Calculated properties

- Ag2SeO4 (Fddd): r²SCAN+D4 density ρ 5.87 g/cm^3, energy relative to the most stable decomposition products -53 meV per atom
- Ir8Zr8Ge8O (Cm), non-spin-polarized: r2SCAN atomic volume 16.5 Å3/atom